First-principles data

At the r2SCAN meta-GGA level, the (11-20) surface of In4NAs3 [R3m] (10.2 Å film) (remark: doubtful: it includes the strain energy of another functional's geometry) shows a γ_surf of 0.31 J m⁻². At the DFT-LDA level, a ZrP₂(010) slab [Pnma] (d_slab = 3.5 Å) (remark: doubtful: it includes the strain energy of another functional's geometry) shows a γ_surf of 1.46 J m⁻². According to DFT-LDA, WCrN₂ [Pmm2] (remark: doubtful) has a DOS near EF (about ±0.4 eV) of 0.611 states/eV per atom. At the DFT (PBE) level, a neutral O vacancy (next to 2 Ta) in Ba2FeTaO6 [P4/mmm] (30-atom cell) (remark: not the ground state) shows a DOS near EF (about ±0.4 eV) of 0.222 states/eV per atom, a spin polarization near the Fermi level of -67.78 %, a total spin magnetic moment of the cell of 11 Bohr magnetons and a largest local magnetic moment (spin contribution) of 3.536 Bohr magnetons. According to DFT (PBEsol), a VSb₂(101) slab [I4/mcm] (d_slab = 4.2 Å) has a DOS near EF (about ±0.2 eV) of 0.918 states/eV per atom. According to MACE-MPA-0 (machine-learned potential), B₄PN₃ [Cm] has a polycrystalline longitudinal elastic wave velocity vl of 11.44 km s⁻¹, a vt (polycrystal) of 6.463 km s⁻¹ and a θD^el of 1094 K. At the DFT (PBE) level, a neutral Cl-on-Ga antisite in a sheet of TiGaCl6 (32-atom cell) shows an E_vac − EF of 5.77 eV. According to PBE+D3(BJ), FeRuCTe [Pmn2₁] has a V/N of 15.6 Å^3/atom. At the DFT (PBEsol) level, an ordered Sc₀.₆Al₀.₄N(100) slab [C2/m] (d_slab = 17.6 Å) shows a γ_surf of 3.08 J m⁻². According to DFT (PBE), a Sn₂SiGe₃(112̄0) slab [P3m1] (H-passivated thin film, t = 8.5 Å) has a surface energy referenced to the bulk and molecular H₂ of 0.281 J m⁻². At the DFT (PBEsol) level, a Si₂CN₄(100) slab [Aea2] (d_slab = 8.3 Å) shows a ⟨dNN⟩ of 1.481 Å, a film thickness (nucleus to nucleus) of 6.804 Å and a shortest interatomic distance of 1.199 Å. According to r2SCAN meta-GGA, C-site B (site 3 of 3) in Nb₂Si₃C₅ [Imm2] (10% B-doped) has a unit-cell edge length a of 3.170 Å, a b-axis lattice constant of 16.36 Å, a c-axis lattice parameter of 4.657 Å, a mean distance between the dopant and its 4 nearest neighbours of 2.088 Å and a ΔV/V (per-atom volumes) of 1.641 %. At the optB88-vdW level, a sheet of ScSbSe₂Te [R3m] (layer count 1) shows a cleavage energy of 0.40 J m⁻². According to DFT (PBE), NbCo2Al [P4/mmm] has a DOS near EF (about ±0.4 eV) of 0.786 states/eV per atom. According to rev-vdW-DF2, 2H-WTe2 [P63/mmc] has a ΔHf of -0.05 eV atom⁻¹. As measured, WTe2 (Pmn21) has a formation enthalpy of -38 kJ/mol (single crystal, 298.15 K, fluorine combustion calorimetry). At the r2SCAN meta-GGA level, Bi substituting for Ge (site 2 of 2) in Ge3SiO8 [C2] (8.33% Bi) shows a total spin magnetic moment of the cell of 1 Bohr magnetons and a largest local magnetic moment (spin contribution) of 0.244 Bohr magnetons. At the DFT (PBEsol) level, a NbTiO₄(100) slab [I4̄m2] (d_slab = 5.9 Å) shows a net magnetization of 0.06 Bohr magnetons per atom. At the DFT-LDA level, ordered Ba₀.₅Sr₀.₅Zr₀.₅Ti₀.₅O₃ [F4̄3m] shows an electron band mass of 0.56 m_0. According to r2SCAN meta-GGA, a neutral O-site vacancy (3-fold site) in AlInO₃ [P6₃/mmc] (supercell size: 30 atoms, reference: pure elements) (remark: doubtful: it includes the strain energy of another functional's geometry) has an E_form of 6.86 eV. At the DFT (PBE) level, a BiSrBa(010) slab [Imm2] (d_slab = 8.0 Å) shows a ⟨dNN⟩ of 3.529 Å, a film thickness (nucleus to nucleus) of 6.495 Å and a shortest interatomic distance of 3.349 Å. According to PBE+D3, BiSb3Te6 [Cm] has a V/N of 33.5 Å^3/atom. At the r2SCAN+D4 level, a neutral Mg vacancy (site 1 of 2) in Mg3Zn2O5 [R-3m] (40-atom cell) (remark: doubtful) shows a total spin magnetic moment of the cell of 2 Bohr magnetons. According to DFT (PBEsol), Y4S5O [P21212] has an average distance from S to its 4 nearest neighbors of 2.731 Å. According to DFT (PBE), neutral Zr on the Hf site (next to 3 C and 3 N) in ZrHf₂C₂N [P3m1] (biaxially strained by +2.4% in the (0001) plane, cell of 24 atoms) has a mean outward NN displacement Δr around the defect of 0.019 Å and a maximum change in position of a host atom of 0.025 Å.